Formula  Space group  Case  Theory  Remark  Result
TaNb5N6  R32  at 3 GPa  DFT-r2SCAN  -  mean density of states in a window of roughly ±0.4 eV centred on EF 0.090 states/eV per atom
LuYO3  P3m1  +0.8% uniaxial deformation along [0001]  GW (G0W0 from PBE)  doubtful: the result may have an error that comes from the set-up or the analysis  calculated smallest direct gap 4.423 eV